Calculations on Y3Fe2Ge7 in No. 65 with DFT-r2SCAN yield an energy of formation of -0.48 eV/atom. Calculations on Sc11Ga20ReO48 in No. 22 with DFT-r2SCAN yield a net moment of 0.00 μB/atom. Calculations on VZnGa2 in No. 123 (nonmagnetic calculation) with r2SCAN+rVV10 yield a density of 7.65 g/cm³, a cohesive energy of 3.30 eV/atom and a states at Fermi level of 0.595 per eV per atom. With DFT-r2SCAN, we obtain for Ca5Ta4O15 in No. 165 an energy of formation of -3.33 eV/atom. With an optimally tuned hybrid with spin-orbit coupling, we obtain for Rb2TeCl4 in I4/mmm a calculated band gap of 4.85 eV. Calculations on the (201) surface of Zr2Ni2Ag in P4/mbm (no spin) with DFT-r2SCAN yield a work function of 3.73 eV. With r2SCAN, against HSE06's band edges, we obtain for a Nb dopant on a W site in Y2WO6 (yttrium oxytungstate) in No. 13 a defect's donor level, below the conduction-band bottom of 3.72 eV, a defect's acceptor level, above the valence-band top of 1.12 eV and a defect's deepest level, from the nearer band edge of 1.12 eV. Calculations on the (001) surface of LiIr4Al3 in I4/mmm with DFT-r2SCAN yield a surface energy of 2.44 J/m2. Calculations on MgNi2F6 in P42/mnm with DFT-r2SCAN yield a volume of 11.0 Å³/atom. With DFT-r2SCAN, we obtain for NpRh3 in No. 221 a largest atomic moment of 2.74 μB, a magnetisation of 0.00 T, a size of the spin polarisation at Fermi level of 0.00 % and a lead of parallel spins over the best other order of -127 meV per magnetic atom. Calculations on interstitial O in Ba3Y(BO3)3 in R-3 with DFT-r2SCAN yield a binding energy of one added O atom of -0.98 eV, a volume that one added O atom takes up of 11.4 Å³ and a change of the cell's net moment with one O atom added of 0.00 μB. With a hydrogen-like model (on r2SCAN+rVV10's band mass), we obtain for Ag on Ge's site in GeAs2Se4 in R-3m (remark: a hydrogen-like estimate) a defect's acceptor level, above the valence-band top of 0.00 eV and a defect's deepest level, from the nearer band edge of 0.00 eV.